DFT results

According to r2SCAN meta-GGA, SrP6 [Pm-3m] has a heat of formation of 0.5 eV/atom.
At the optB88-vdW level, GePb5Sn6 [P3m1, trigonal] shows a density of states N(E) averaged over approximately EF ± 0.4 eV of 0.254 states/eV per atom.
According to GGA-PBEsol, Ag3Pt3Ru2 [Pmm2, orthorhombic] has a crystallographic density Dx of 15.16 g/cc, an average nearest-neighbour interatomic distance of 2.719 angstrom, a unit-cell edge length a of 4.560 angstrom, a lattice parameter b of 5.494 angstrom, a unit-cell parameter c of 4.856 angstrom and an average distance from the Pt site to its 12 nearest neighbors of 2.778 angstrom.
At the GGA-PBEsol level, CdMg2S4Sn [C2/m, monoclinic] (with the lattice vectors of Mg2SnCdSe4) shows an average nearest-neighbour interatomic distance of 2.734 angstrom and an average distance from the S site to its 6 nearest neighbors of 2.823 angstrom.
At the r2SCAN meta-GGA level, hexagonal C40 titanium disilicide shows a calculated energy gap of 0.0 eV. When TiSi2 (face-centred orthorhombic, Fddd) is measured, the band gap is 0 eV (a metal, no gap).
At the r2SCAN meta-GGA level, K2ScH5 [P4/mmm] (on the lattice of K2AlH5) shows an elastic stiffness constant C33 of 121.1 GPa, an elastic stiffness constant C44 of 16.91 GPa, a polycrystalline Poisson's ratio ν (Hill average) of 0.306, a longitudinal sound speed in the polycrystalline material of 5.678 km s⁻¹, a transverse sound velocity vt of the polycrystalline aggregate of 3.003 km s⁻¹ and a Debye temperature from elastic constants of 402.2 K.
At the GGA-PBEsol level, SnC (tin carbide) [P6_3mc, hexagonal] (-1.6% [11-20] uniaxial strain) shows an electron effective mass m* of 0.09 mₑ.
At the r2SCAN meta-GGA level, TiTa3B4 [Pmm2] (-1.2% uniaxial strain along [001]) shows a unit-cell edge length a of 3.134 angstrom, a lattice parameter b of 3.277 angstrom, a unit-cell parameter c of 8.559 angstrom, a crystallographic density Dx of 11.97 g/cc, an average nearest-neighbour interatomic distance of 2.128 angstrom and a minimum first-shell coordination distance d_min of Ta of 2.385 angstrom.
At the SCAN level, Ga2Ni [P4/mmm, tetragonal] (remark: doubtful: it includes the strain energy of another functional's geometry) shows a heat of formation of -0.3 eV/atom.
According to HSE06 hybrid DFT, ordered Ba0.5Sr0.5Mg2O3 [C2/m, monoclinic] has a calculated energy gap of 3.7 eV.
According to GGA-PBEsol, Ba6N6ORe2 [R-3, rhombohedral] has a V/N of 21 A^3/atom.
At the PET-OMat-S (machine-learned potential) level, Cs2FeI6Na [P-3m1, trigonal] shows a heat of formation of -1.1 eV/atom.